We ran DFT (r2SCAN) on monoclinic AlCa$_{3}$N$_{3}$ in No. 14 and found that its centre of the most intense infrared absorption band is 614 cm^-1, its band strength A of the most intense IR absorption is 845 km/mol, its total infrared intensity is 7046 km/mol and its max. polar LO freq. is 742 cm^-1.
We ran r2SCAN+rVV10 and r2SCAN on defect chalcopyrite HgIn$_{2}$Te$_{4}$ and found that its centre of the most intense infrared absorption band is 160 cm^-1, its band strength A of the most intense IR absorption is 320 km/mol, its total infrared intensity is 953 km/mol and its max. polar LO freq. is 184 cm^-1.
When monoclinic O$_{3}$PbSe in No. 11 is calculated with DFT (r2SCAN), the centre of the most intense infrared absorption band is 716 cm^-1, the band strength A of the most intense IR absorption is 891 km/mol, the total infrared intensity is 3082 km/mol and the max. polar LO freq. is 814 cm^-1.
We ran DFT (r2SCAN) on monoclinic F$_{7}$LaSn in No. 4 and found that its centre of the most intense infrared absorption band is 548 cm^-1, its band strength A of the most intense IR absorption is 432 km/mol, its total infrared intensity is 2636 km/mol and its max. polar LO freq. is 629 cm^-1.